Computed values

harmonic transition-state theory on optB88-vdW//rev-vdW-DF2 run on the reaction Al(CH3CH(CH2)CH3)3Cl* → Al(CH3CH(CH2)CH3)3* + Cl* on Al-terminated Al3Ta(110) (remark: the same calculation in rev-vdW-DF2 missed its lab check on barriers) finished: log10(k1/s⁻¹), forward step, T = 200 °C = 8.1, log10(k1/s⁻¹), forward step, T = 300 °C = 9.0, log10(k1/s⁻¹), forward step, T = 400 °C = 9.7, log10 of the reverse rate coefficient in s⁻¹ per surface site at 300 °C, for unit coverages of the reacting species = 11.9
r2SCAN+rVV10 run on clean Si(001)-(2×1), reaction SiH2Cl2(g) → SiHCl2* + H* (dissociative adsorption; SiHCl2 goes to the Sn atom and H to the Si atom) at the two atoms of one dimer (bare Si and bare Sn), 2.36 nm² slab cell finished: ΔE_ZPE of adsorption, prior to reaction = 0.02 eV
r2SCAN-D4/SMD//B3LYP-D4 run on Ge-N cleavage by aqueous OH⁻ etchant on surface-oxidized Ge nitride (surface cluster model Ge(OH)₃-NHGe(OH)₃), microsolvated by 3 extra waters, 1 mol/L etchant, associative route (remark: this method missed its lab check; the change with temperature is unreliable) finished: per-bond log10 TST rate (rate in s⁻¹) for 1 M etchant at T = 80 °C = 10.2
harmonic transition-state theory on optB88-vdW//rev-vdW-DF2 run on SiHF* ⟶ SiH* + F* at the Ni-terminated (100) facet of δ-phase Ni₂Si (lattice constants b < a < c) (remark: the same calculation in rev-vdW-DF2 missed its lab check on barriers) finished: log10(k1/s⁻¹), forward step, T = 200 °C = -1.4, log10(k1/s⁻¹), forward step, T = 300 °C = 1.0, log10(k1/s⁻¹), forward step, T = 400 °C = 2.8, log10 of the reverse rate coefficient in s⁻¹ per surface site at 300 °C, for unit coverages of the reacting species = 6.1
HISS run on V_O with added H near the a-HfO₂/a-InGaZnO₄ interface, in the amorphous HfO₂, 1.1 Å away from interface 1 (remark: one site in one model; a nearby site is lower; a lower state of another sort isn't counted; a lower structure may be missing; the passivant doesn't stay bonded at the defect; includes a wider rearrangement of the stack; not checked against measurements) finished: energy released on binding a free H atom, with the Fermi level at the valence-band maximum of amorphous InGaZnO₄ = 8.78 eV, binding energy of H relative to a free H atom (positive if bound), Fermi level at midgap of amorphous InGaZnO₄ = 7.01 eV, H binding energy with EF at the conduction band edge of a-InGaZnO₄ (free-atom reference, positive = bound) = 5.23 eV
r2SCAN on r2SCAN+rVV10 geometries run on pristine iridium (111) substrate, surface Ir atom (bonded to 9 Ir, and to Ta of the adsorbate; level with the adsorbate-free surface's top heavy atom) beside intact adsorbed TaCl5, 0.98 nm⁻² coverage finished: Bader atomic charge q(Ir) in the electronic ground state = -0.30 e, atoms-in-molecules (AIM) charge on Ir with the core vacancy present and its charge counted = -0.43 e
rev-vdW-DF2//r2SCAN+rVV10 run on amorphous InGaZnO₄ with 6.9 OH/nm², reaction O-H* + Hf(NMe2)4 → O-Hf(NMe2)3* + HNMe2 (Hf(NMe2)4 = tetrakis(dimethylamido)hafnium) at a full inhibitor layer of aniline (bound by aniline + OH* → C6H6N* + H2O; 4.3 per nm²), lateral cell area: 1.16 nm² (remark: not checked against measurements; a higher saddle may lie on the way; may be too low, as electrons probably enter the slab's coarsely sampled conduction band; one patch of a glass that a learned potential made; the slab has a lower form) finished: TS energy relative to separated reactants = 3.09 eV, activation energy Ea referenced to the adsorbed state = 3.78 eV, shift of the transition-state energy by the inhibitor, inhibited less uninhibited surface, each at its best site = 4.72 eV
LDA run on wurtzite GaN in which Be replaces 6.25% of the cations and 2.08% of the N sites are left vacant for charge compensation, cell and ions relaxed to zero stress, single Ga₄₅Be₃N₄₇ SQS cell (remark: not checked against measurements) finished: ε⊥^S (static, E ⊥ c) = 9.79, clamped static relative permittivity along the c axis = 10.74
CCSD(T)//ωB97X-D3(BJ) run on gas-phase dissociative electron attachment e⁻ + Ta(NtBu)H3 → TaH3 + NtBu⁻ (remark: not checked against measurements) finished: 0 K thermochemical threshold energy = 6.50 eV
r2SCAN ΔSCF on r2SCAN+rVV10 geometries run on MgO(100) (clean surface), surface Mg atom (bonded to 5 O, and to O of the adsorbate; level with the adsorbate-free surface's top heavy atom) beside intact adsorbed H2O, 0.71 nm⁻² coverage (remark: its calibration, in a metal, may not carry over) finished: BE(Mg 2p3/2) relative to E_vac of the surface prior to adsorption (single-line experimental calibration) = 53.74 eV
r2SCAN run on P21/c Hf₀.₅Zr₀.₅O₂ co-doped with 6.25% La and 3.12% Ge on the cation sublattice, charge-compensated by vacancies on 1.56% of O sites, cell and ions relaxed to zero stress, single Zr₁₅Hf₁₄La₂GeO₆₃ SQS cell (remark: not checked against measurements) finished: mean electronic dielectric constant = 4.67
PBEsol run on wz-Al₀.₇₅Sc₀.₂₅N with a cation-site Y concentration of 8.33%, (0001) film, 0% epitaxial strain, one Al₃₂Sc₁₂Y₄N₄₈ SQS supercell (remark: the same calculation in r2SCAN+rVV10 missed its lab check) finished: ε∞,⊥ = 5.49, high-frequency dielectric constant parallel to the c axis = 5.74
r2SCAN run on Ag (space group Fm-3m), free-standing 0.78 nm diameter [110] nanowire, 8 atoms per repeat finished: Fermi-level DOS per atom = 0.264 states/(eV atom)
PBE0-D3(BJ)//ωB97X-D3(BJ) run on the gas-phase dissociation CuF(NH2) → Cu(NH2) + F (remark: not checked against measurements; the double hybrid and the other functionals disagree) finished: energy required to break the bond at T = 0 K = 4.28 eV
PBE0-D3(BJ)//ωB97X-D3(BJ) run on dissociative electron attachment to gas-phase SeBr₃ yielding Br⁻ and SeBr₂ (remark: not checked against measurements) finished: 0 K thermochemical threshold energy = -2.33 eV
r2SCAN+rVV10 run on hydroxylated m-HfO₂(-111) with 2.3 terminal and 2.3 bridging OH groups per nm², band of the skeletal bend at Si bonded to two C, N and O (the lower in wavenumber of 2 such; 2 modes per cell) at the reacting site after the step O-H* + SiMe2(NMe2)2 → O-SiMe2(NMe2)* + HNMe2, lateral cell size 1.3 nm² (remark: such values missed their lab check in r2SCAN+rVV10; the product may have lower forms; less sure, as it couples to atoms that were held) finished: min. harmonic freq. in the band = 359 1/cm, harmonic vibrational frequency of the band's highest mode = 379 1/cm
HSE06 run on h-boron nitride, complex of the H interstitial and the H interstitial, at the measured lattice, charge -1, spin 1/2, about C2h symmetry, nucleus: N with 3 B at 1.43 to 1.49 Å, 2.25 Å from the atom with the most spin, mean of 4 alike (remark: this charge is never the stable one) finished: smallest-magnitude principal value of the ¹⁴N hyperfine tensor = 4.08 MHz, ¹⁴N A-tensor eigenvalue of intermediate magnitude = 4.23 MHz, A(¹⁴N) principal value (largest in magnitude) = 10.3 MHz, part of the ¹⁴N hyperfine constant a_iso due to core-electron spin polarization = -1.64 MHz
HSE06 run on α-quartz SiO2 (space group P3221), vacancy of Si next to interstitial H, charge +1, spin 1, about C1 symmetry, nucleus: Si with 4 O at 1.61 to 1.62 Å, 3.29 Å from the atom with the most spin finished: spin density integrated over the atom's Voronoi cell = 0.000 electrons
rev-vdW-DF2//r2SCAN+rVV10 run on clean (0001) facet of α-phase Al₂O₃, reaction Hf(NEtMe)4 → Hf(NEtMe)3* + NEtMe* (dissociative adsorption), 1.37 nm² slab cell (remark: r2SCAN+rVV10 missed its lab check on barriers; the saddle may be that of another motion) finished: Ea (relative to the adsorbed state) = 0.52 eV, transition state energy with respect to the isolated reactants = -5.07 eV, reverse barrier = 0.13 eV
scalar-relativistic r2SCAN run on an isolated pair of neutral Sn and Ba atoms, lowest electronic state found, spin-unrestricted finished: spin-squared expectation value ⟨S²⟩ at 2.4 Å = 0.00, spin-squared expectation value ⟨S²⟩ at 2.6 Å = 2.01, spin-squared expectation value ⟨S²⟩ at 2.8 Å = 2.01
r2SCAN-D4//PBE0-D3(BJ) run on gas-phase reaction InH3(CO) → InH3 + CO (remark: this method missed its lab check) finished: bond-breaking enthalpy at 298 K = 29.0 kJ/mol
r2SCAN+rVV10 run on RP Ba₂TiO₄, (001) film at 0% biaxial strain, space group Fmm2, the ideal Ruddlesden-Popper cell's axes a ≤ b (remark: not checked against measurements; from finite fields, so perhaps 2-3% low) finished: electronic dielectric constant along a = 4.75, clamped-ion permittivity along the b axis = 4.75, high-frequency dielectric constant along c = 4.62
r2SCAN+rVV10 run on tetragonal (P42/nmc) ZrO2 with Al on 12.5% of the cation sites, Ge on 6.25% of the cation sites and compensating vacancies on 3.12% of the O sites, stress-free, one quasi-random Zr26Al4Ge2O62 cell (remark: the tetragonal cell is distorted, and is tetragonal only on average) finished: mean BEC of Al = 3.22 e, mean BEC of Zr = 5.24 e, mean BEC of Ge = 4.10 e, mean BEC of O = -2.54 e
r2SCAN+rVV10 run on B1-phase Al₀.₇₅Sc₀.₂₅N with Hf occupying 12.5% of the cation sites and 4.17% of the cation sites vacant for charge compensation, cell and ions relaxed to zero stress, single Al₂₈Sc₁₂Hf₆N₄₈ SQS cell finished: Al effective coordination number = 5.7, mean bond distance of Al to its bonded neighbours = 2.066 Å, Sc effective coordination number = 5.8, mean bond distance of Sc to its bonded neighbours = 2.176 Å, Hf effective coordination number = 5.8, mean bond distance of Hf to its bonded neighbours = 2.154 Å